With rSCAN, we obtain for LaPt5 [P6/mmm] a density of states within about 0.2 eV of the Fermi level of 0.694 states/eV per atom.
Calculations on NbPI [P-6m2] ((0001) in-plane biaxial strain of +0.5%) with LDA yield a density of states within about 0.2 eV of the Fermi level of 1.004 states/eV per atom.